{"compound": "CuIrO12Pt2Ru2", "space_group": "Cmmm, orthorhombic", "method": "DFT-r2SCAN", "crystallographic density D_x [g/cm^3]": 9.11, "formation energy ΔE_cp relative to the most competing phases [meV per atom]": 15, "E_coh [eV per atom]": 4.70, "DOS at E_F [per eV per atom]": 0.34}
{"compound": "c-zirconium(IV) nitride", "space_group": "I-43d, cubic", "method": "DFT-r2SCAN", "crystallographic density D_x [g/cm^3]": 7.04, "E_coh [eV per atom]": 6.91, "measured": "density = 7.15 g/cm³ (cubic (c-Zr3N4))"}
{"compound": "F8TaTl", "space_group": "Cmmm, orthorhombic", "method": "r2SCAN+rVV10", "crystallographic density D_x [g/cm^3]": 6.43, "formation energy ΔE_cp relative to the most competing phases [meV per atom]": 35, "E_coh [eV per atom]": 4.66}
{"compound": "K8AuO3", "space_group": "R-3m", "method": "r2SCAN+rVV10", "crystallographic density D_x [g/cm^3]": 2.02, "formation energy ΔE_cp relative to the most competing phases [meV per atom]": 127, "E_coh [eV per atom]": 2.48}
{"compound": "BaCaSn2", "space_group": "Pmn21, orthorhombic", "method": "DFT-r2SCAN", "crystallographic density D_x [g/cm^3]": 4.95, "formation energy ΔE_cp relative to the most competing phases [meV per atom]": 41, "E_coh [eV per atom]": 3.42, "DOS at E_F [per eV per atom]": 0.34}
{"compound": "MgRuSi2Sr2", "space_group": "P4/nmm, tetragonal", "method": "DFT-r2SCAN", "crystallographic density D_x [g/cm^3]": 4.14, "formation energy ΔE_cp relative to the most competing phases [meV per atom]": 22, "E_coh [eV per atom]": 4.03, "DOS at E_F [per eV per atom]": 0.21}
{"compound": "As5Si7V6", "space_group": "Cmm2, orthorhombic", "method": "DFT-r2SCAN", "crystallographic density D_x [g/cm^3]": 5.73, "formation energy ΔE_cp relative to the most competing phases [meV per atom]": 36, "E_coh [eV per atom]": 4.60, "DOS at E_F [per eV per atom]": 0.32}
{"compound": "CaCsSb", "space_group": "P4/nmm, tetragonal", "method": "r2SCAN+rVV10", "crystallographic density D_x [g/cm^3]": 3.83, "formation energy ΔE_cp relative to the most competing phases [meV per atom]": -98, "E_coh [eV per atom]": 2.96}
{"compound": "Fe5Sn3", "space_group": "P63/mcm", "method": "DFT-r2SCAN", "crystallographic density D_x [g/cm^3]": 7.92, "formation energy ΔE_cp relative to the most competing phases [meV per atom]": 294, "E_coh [eV per atom]": 3.83, "DOS at E_F [per eV per atom]": 0.49}
{"compound": "C2Hf2Nb", "space_group": "C2/c, monoclinic", "method": "DFT-r2SCAN", "crystallographic density D_x [g/cm^3]": 10.94, "formation energy ΔE_cp relative to the most competing phases [meV per atom]": 79, "E_coh [eV per atom]": 7.68, "DOS at E_F [per eV per atom]": 0.36}
{"compound": "BeMgSe2", "space_group": "Pna21, orthorhombic", "method": "r2SCAN+rVV10", "crystallographic density D_x [g/cm^3]": 3.75, "formation energy ΔE_cp relative to the most competing phases [meV per atom]": 45, "E_coh [eV per atom]": 3.94}
{"compound": "KTaNbMoSi6N12", "space_group": "P-6", "method": "DFT-r2SCAN", "crystallographic density D_x [g/cm^3]": 4.62, "formation energy ΔE_cp relative to the most competing phases [meV per atom]": 12, "E_coh [eV per atom]": 6.02, "DOS at E_F [per eV per atom]": 0.13}
{"compound": "AlAu3ReSi", "space_group": "P21/m, monoclinic", "method": "DFT-r2SCAN", "crystallographic density D_x [g/cm^3]": 14.63, "formation energy ΔE_cp relative to the most competing phases [meV per atom]": 19, "E_coh [eV per atom]": 4.62, "DOS at E_F [per eV per atom]": 0.23}
{"compound": "F4O20SbSr8Ta3Zn4", "space_group": "P-1, triclinic", "method": "r2SCAN+rVV10", "crystallographic density D_x [g/cm^3]": 6.62, "formation energy ΔE_cp relative to the most competing phases [meV per atom]": 35, "E_coh [eV per atom]": 5.74}
{"compound": "Nb2O7Sn2", "space_group": "C2, monoclinic", "method": "DFT-r2SCAN", "crystallographic density D_x [g/cm^3]": 5.69, "E_coh [eV per atom]": 5.86}
{"compound": "Ca3La2Ni6", "space_group": "R-3m, rhombohedral", "method": "r2SCAN+rVV10", "crystallographic density D_x [g/cm^3]": 4.86, "formation energy ΔE_cp relative to the most competing phases [meV per atom]": 33, "E_coh [eV per atom]": 4.21, "DOS at E_F [per eV per atom]": 0.65}